Simulation summary

ferric selenite (Fe₂(SeO₃)₃) in P6₃/m, No. 176, temp. 300 K
functional: r²SCAN+U
frequency ω at which the normalized cumulative κ_L reaches 50%: 43 cm-1
frequency ω at which the normalized cumulative κ_L reaches 90%: 131 cm-1

Sr₂InGaS₅ in Cmc2₁, No. 36, conduction-band electrons
functional: HSE06+SOC
thermopower at 600 K for a doping level of 1e+18 cm⁻³: -556 μV K⁻¹
thermopower at 600 K for a doping level of 1e+19 cm⁻³: -360 μV K⁻¹
thermopower at 600 K for a doping level of 1e+20 cm⁻³: -181 μV K⁻¹
thermopower at 600 K for a doping level of 1e+21 cm⁻³: -64 μV K⁻¹

LiMo₂SbO₈ in C2/c, No. 15
functional: r2SCAN
position of the strongest infrared absorption band: 688 cm-1
band strength A of the most intense IR absorption: 2754 km/mol
sum of infrared (IR) band intensities: 13962 km/mol
ω_LO,max: 956 cm-1

TiMnPtAl in F4̄3m, No. 216, temp. 600 K
functional: r2SCAN
phonon frequency at 50% of cumulative κ_lat (grain size 100 nm): 95 cm-1
phonon frequency at 90% of cumulative κ_lat (grain size 100 nm): 287 cm-1

NiAl2O4 in P4122
functional: r²SCAN+U and HSE06
largest squared electromechanical coupling factor for thickness-shear vibration: 0.0 %
maximum clamped-film piezoelectric constant e_31,f: 0.03 C m⁻²
energy harvesting figure of merit in the optimum orientation: 0 GPa

Zr4O5N2 in I4cm, electrons
functional: HSE06+SOC
thermopower at 300 K for a doping level of 1e+18 cm⁻³: -465 μV K⁻¹
thermopower at 300 K for a doping level of 1e+19 cm⁻³: -270 μV K⁻¹
thermopower at 300 K for a doping level of 1e+20 cm⁻³: -104 μV K⁻¹
thermopower at 300 K for a doping level of 1e+21 cm⁻³: -22 μV K⁻¹

YBiSe₃ in P2₁/m, No. 11, free holes
functional: r²SCAN+SOC
remark: The undoped crystal's own electrons and holes change the coefficient by 10 μV/K or more up to 10¹⁸ per cm³ at 900 K, and the second set's often at heavier doping and lower temperature too. Those values hang on the gap, and on giving electrons and holes the same relaxation time. r2SCAN usually makes a gap too narrow. HSE06 gives these bands a gap of 1.04 eV
thermopower at 600 K for a doping level of 1e+18 cm⁻³: 569 μV K⁻¹
thermopower at 600 K for a doping level of 1e+19 cm⁻³: 372 μV K⁻¹
thermopower at 600 K for a doping level of 1e+20 cm⁻³: 185 μV K⁻¹
thermopower at 600 K for a doping level of 1e+21 cm⁻³: 83 μV K⁻¹

CdSiAsP in I2₁2₁2₁, No. 24, conduction-band electrons
functional: r²SCAN+SOC
thermopower at 600 K for a doping level of 1e+18 cm⁻³: -520 μV K⁻¹
thermopower at 600 K for a doping level of 1e+19 cm⁻³: -328 μV K⁻¹
thermopower at 600 K for a doping level of 1e+20 cm⁻³: -165 μV K⁻¹
thermopower at 600 K for a doping level of 1e+21 cm⁻³: -77 μV K⁻¹